Simulation summary

According to r2SCAN, He bound to the Al vacancy in OsAl intermetallic (#221) (7 Al and 7 Os neighbouring He, after migration of one Os from its own sublattice to that of Al) has a Bader charge of He of -0.12 e and a Bader volume of He of 5.3 Å³.